Crystal & System & Method & Remark & C_Q (e²qQ/h) of ¹⁷O [MHz] & EFG tensor asymmetry \\
\hline
amorphous InGaZnO4 & O atom (bonded to 2 In and 1 Ga; 3.34 Å from the defect) at interstitial H (charge +1; as a hydroxyl; nearest metals Ga at 2.5 Å, In at 2.7 Å, In at 2.8 Å, Ga at 3.1 Å and In at 3.1 Å) & r²SCAN & such values missed their lab check; a learned potential made the glass & 5.36 & 0.51 \\